DFT results

According to rev-vdW-DF2, N2 adsorbed on Mo(110) precovered with 1.7 C6H6 per nm² (1.75 nm² cell) has a net Bader charge on the adsorbate of -1.49 e, a work function change on adsorption of 0.02 eV and a highest harmonic wavenumber of the adsorbate of 1053 cm-1.